Simulation summary

DFT-PBEsol run on Ba6MgPbO2 [Fm-3m, #225] finished: density of states within about 0.4 eV of the Fermi level = 0.747 states/eV per atom, shear modulus (Hill average) = 16.01 GPa, Young's modulus (Hill average) = 41.43 GPa, highest zone-centre vibration of the computed cell = 251.8 cm⁻¹, Poisson's ratio (Hill average) = 0.294, longitudinal speed of sound in a polycrystal = 3.135 km/s
MS-B86bl run on Mg6Y2Zr [P6/mmm, #191], Zr_Y (q = 0) center, 27-atom simulation cell finished: density of states within about 0.4 eV of the Fermi level = 0.833 states/eV per atom